First-principles data

CHGNet 0.3.0 (machine-learned potential) gives MgCdS2 [R3m] (+0.75% biaxial strain in the (0001) plane) a strain-induced change in total energy of 0.381 meV per atom and an average of the two in-plane principal stresses (tension taken as positive) of 0.376 GPa.